Computed values

CoSi [P213], N trapped at a vacancy of Co by r2SCAN meta-GGA (remark: not checked against measurements) -> log10 of the vacancy concentration per host atom required to trap 50% of the N at 100 °C -10.6, log10 of the vacancy concentration per host atom required to trap 50% of the N at 400 °C -6.0, log10 of the vacancy concentration per host atom required to trap 50% of the N at 800 °C -3.9
monoclinic HfO2 [P21/c], Sc on Hf's site next to Sn on Hf's site, charge 0, spin 1/2, about C1 symmetry, nucleus: Hf with 7 O at 2.03 to 2.21 Å, 2.14 Å from the atom with the most spin by HSE06 hybrid DFT (remark: the isotropic part lacks core polarization) -> isotropic hyperfine coupling constant of ¹⁷⁷Hf -18.8 MHz, dipolar ¹⁷⁷Hf hyperfine coupling constant T (A∥ = a_iso + 2T) -0.80 MHz
single Sb adatom at a densely packed step edge of Au(100) by transition-state theory on RPBE with r2SCAN+rVV10's prefactor (remark: the same calculation in r2SCAN+rVV10 missed its lab check on barriers; the prefactor is assumed, and may be tenfold off) -> Γex per path for step descent at 25 °C 0.034 s⁻¹, Γex per path for step descent at 100 °C 20 s⁻¹, Γex per path for step descent at 250 °C 29000 s⁻¹, Γex per path for step descent at 400 °C 1.7e+06 s⁻¹
4H-SiC [P63mc], B on C's site next to Mg on Si's site, 4H polytype, charge -2, spin 1/2, on the quasi-cubic site of C and the quasi-cubic site of Si, about C3v symmetry, nucleus: Si with 4 C at 1.82 to 1.91 Å, 4.95 Å from the atom with the most spin, mean of 3 alike by PBEsol on HSE06 geometries -> integrated spin magnetization in the atom's Voronoi volume 0.006 electrons